DFT results

ωB97X-D3(BJ) gives gas-phase ligand exchange between PtF6 and AlH(CH3)2 to form PtHF5 and Al(CH3)2F (remark: a species has a lower, rearranged form) a length of the newly formed Pt–H bond in the first product of 1.54 Å, a MBO of the newly formed Pt–H bond in product 1 of 0.87 and a Hirshfeld charge of Pt in the first product of 0.90 e.